Computed values

Within r2SCAN, AlTi4N3 MAX phase (species: N2) is found to have an energy to give off N2 of 7.04 eV per molecule and a mass that the first step gives off as N2 of 2.2 %.